Calculated properties

* rock-salt samarium monotelluride, valence configuration includes 4f: PBE+U spin moment per Sm atom 5.92 μB
* alpha-Sm (R-3m): r2SCAN+rVV10 (remark: 4f moments left out) spin moment per Sm atom 0.21 μB [expt.: ordered moment 0.1 μB (rhombohedral, for Sm)]
* rock-salt SmS (Fm-3m), 4f electrons in the valence: r2SCAN+rVV10 spin moment per Sm atom 5.66 μB